{"formula": "monoclinic C2H5N7O4", "sg": "#14", "case": "at 1.5 GPa", "xc": "r²SCAN+D3(BJ)", "lowest optical phonon frequency at Γ (imaginary shown as negative) [1/cm]": 51.21}
{"formula": "CaSnI4", "sg": "C2/m", "xc": "rev-vdW-DF2", "lowest optical phonon frequency at Γ (imaginary shown as negative) [1/cm]": 32.67}